Crystal	Space group	Case	Method	Calculated widest gap near the Fermi level [eV]	Calculated gap between filled and empty levels [eV]
Li5CuNb2S8	P-4m2	far pair	LDA	2.028	2.028